Calculations on a Cd dopant on a Cu site (site 2 of 2) in kesterite Cu2ZnGeTe4 (with 10% cadmium) with DFT (r2SCAN) yield a lattice constant a of 6.080 Å, a lattice constant c of 12.05 Å, a mean distance from the doped site to its 4 nearest neighbours of 2.815 Å and a change in volume per atom of 2.429 %.
With DFT (r2SCAN), we obtain for Ba4SbS2 in Cmcm a lattice constant a of 4.728 Å, a lattice constant b of 14.99 Å, a lattice constant c of 15.31 Å, a density of 4.501 g/cm³, a mean distance to the nearest neighbour of 3.162 Å and a shortest distance between two atoms of 3.073 Å.
With DFT (PBEsol), we obtain for V2Mn3Al in P4/mmm a lattice constant a of 2.865 Å and a lattice constant c of 8.573 Å.
Calculations on Mg2YAg in F-43m with DFT (r2SCAN) yield a lattice constant a of 7.087 Å.
With DFT (r2SCAN), we obtain for Cd substituting for Cu in Pd3Cu in Pm-3m (1 in 8) a lattice constant a of 3.857 Å, a mean distance from the doped site to its 12 nearest neighbours of 2.777 Å and a change in volume per atom of 1.581 %.
With DFT (r2SCAN), we obtain for a P dopant on a Se site (site 2 of 2) in Zn2SeTe in Pmm2 (1 in every 6 substituted) a lattice constant a of 4.141 Å, a lattice constant b of 12.39 Å, a lattice constant c of 5.896 Å, a mean distance from the doped site to its 4 nearest neighbours of 2.327 Å and a change in volume per atom of -1.311 %.
With DFT (r2SCAN), we obtain for YAuO2 in P63/mmc a lattice constant a of 3.555 Å, a lattice constant c of 12.07 Å, a density of 7.992 g/cm³, a mean distance to the nearest neighbour of 2.087 Å and a shortest distance between two atoms of 2.023 Å.
With DFT (PBEsol), we obtain for Al2Ga2SeTe5 in P1 a lattice constant a of 4.085 Å, a lattice constant b of 7.130 Å, a lattice constant c of 11.05 Å, a density of 5.061 g/cm³, a mean distance to the nearest neighbour of 2.556 Å and a mean distance from Se to its 3 nearest neighbours of 2.488 Å.